Task: estimate the PET-OMAD-S (machine-learned potential) result for cubic Zn2CuRu in Fm-3m (remark: without LO-TO splitting).
Answer: top zone-centre optical mode 230 1/cm

Task: estimate the PET-OMat-S (machine-learned potential) result for tetragonal WZr4 in I4/m (remark: without LO-TO splitting).
Answer: top zone-centre optical mode 179 1/cm

Q: What does SevenNet-l3i5 (machine-learned potential) give for rhombohedral Zn2Be2MgS5 in R3m (remark: without LO-TO splitting)?
A: The top zone-centre optical mode is 620 1/cm.

Q: What does HSE06 give for monoclinic ZnAg2Si2 in C2/m (remark: without LO-TO splitting)?
A: The top zone-centre optical mode is 442 1/cm.

Task: estimate the MACE-MPA-0 (machine-learned potential) result for tetragonal Ta2HfSi2 in P4/mbm (remark: without LO-TO splitting).
Answer: top zone-centre optical mode 369 1/cm

Task: estimate the PET-OMat-S (machine-learned potential) result for tetragonal Ti5AgCo4 in P4/mmm (remark: without LO-TO splitting).
Answer: top zone-centre optical mode 302 1/cm

Q: What does EAM (force field) give for monoclinic Au2Ni8Fe in C2/m (remark: without LO-TO splitting)?
A: The top zone-centre optical mode is 269 1/cm.

Q: What does SevenNet-0 (machine-learned potential) give for tetragonal Y2Ca2O4IBr in P4mm (remark: without LO-TO splitting)?
A: The top zone-centre optical mode is 503 1/cm.

Task: estimate the MACE-MPA-0+D3(BJ) (machine-learned potential) result for orthorhombic C14H8ClNO2 in P212121 (under 3 GPa) (remark: doubtful: it relaxed to a cell whose proportions differ from the given one's by over 8%; without LO-TO splitting).
Answer: top zone-centre optical mode 3190 1/cm

Task: estimate the PET-OMat-S (machine-learned potential) result for monoclinic Al4CuCo3 in P2/m (remark: without LO-TO splitting).
Answer: top zone-centre optical mode 389 1/cm

Task: estimate the PET-MAD-S 1.6 (machine-learned potential) result for rhombohedral Zn2PbMg2Te5 in R3m (remark: without LO-TO splitting).
Answer: top zone-centre optical mode 281 1/cm

Q: What does PBEsol give for Cs3Cl2Br in P-6m2 (+1.6% uniaxial strain along [0001], other dimensions held) (remark: without LO-TO splitting)?
A: The top zone-centre optical mode is 142 1/cm.

Task: estimate the SevenNet-0+D3(BJ) (machine-learned potential) result for trigonal Sr3In3Ge2TaO14 in P321 (remark: without LO-TO splitting).
Answer: top zone-centre optical mode 745 1/cm

Task: estimate the SevenNet-0 (machine-learned potential) result for trigonal AlNiPdHf in P-3m1 (remark: without LO-TO splitting).
Answer: top zone-centre optical mode 317 1/cm

Q: What does rVV10 give for orthorhombic C2H6Br5SeTa in Cmc21 (under 4 GPa) (remark: without LO-TO splitting)?
A: The top zone-centre optical mode is 3112 1/cm.

Q: What does PET-OMAD-S (machine-learned potential) give for tetragonal AuCuRb2I6 in I4/mmm (remark: without LO-TO splitting)?
A: The top zone-centre optical mode is 258 1/cm.

Q: What does WC give for cubic GaAu2Mg in Fm-3m (remark: without LO-TO splitting)?
A: The top zone-centre optical mode is 245 1/cm.

Q: What does SevenNet-l3i5 (machine-learned potential) give for rhombohedral Zr8SiC3 in R-3m (remark: without LO-TO splitting)?
A: The top zone-centre optical mode is 609 1/cm.

Task: estimate the PET-OMat-S (machine-learned potential) result for trigonal Ba2GeTe3 in P-3m1 (remark: without LO-TO splitting).
Answer: top zone-centre optical mode 128 1/cm

Q: What does MACE-MPA-0 (machine-learned potential) give for monoclinic Zr3Hf3Y4O18 in Cm (remark: without LO-TO splitting)?
A: The top zone-centre optical mode is 833 1/cm.

Task: estimate the r2SCAN result for Ru (remark: without LO-TO splitting).
Answer: top zone-centre optical mode 260 1/cm

Task: estimate the MACE-MPA-0 (machine-learned potential) result for tetragonal FeRu3WSi5 in P4mm (remark: without LO-TO splitting).
Answer: top zone-centre optical mode 398 1/cm

Task: estimate the EAM (force field) result for Pt2FePd in Imm2 (remark: without LO-TO splitting).
Answer: top zone-centre optical mode 244 1/cm

Task: estimate the PET-OMat-S (machine-learned potential) result for rhombohedral Y4SrS5 in R-3m (remark: without LO-TO splitting).
Answer: top zone-centre optical mode 290 1/cm